Task: estimate the r2SCAN+rVV10 result for the reaction Si-CH3 + H2S → Si-SH + CH4 of one molecule with one Si-CH3 bond in a-SiC:H with 42 at.% H (modeled as Si₄₀C₄₄H₆₀) (one low-TS site: 1.87 Å Si–C bond, target Si with 1 H and 3 C nearest neighbours, departing C with 3 H and 1 Si nearest neighbours at angles of 107°, 112° and 114° to the bond) (remark: the glass is a bond-switching model).
Answer: zero-point vibrational energy correction for the pre-reactive complex with respect to the separated molecule and glass 0.09 eV, ZPE of the transition state minus that of the free gas and the empty glass 0.05 eV and ΔZPE of reaction (free gas + empty glass → reacted glass + gas-phase by-product) 0.07 eV